DFT results

Formula	Symmetry	Method	ΔEf [eV atom⁻¹]
CaCo3Cu5	P3m1	r2SCAN	-0.04
CrTiSiO₅	No. 15	r2SCAN+U	-2.90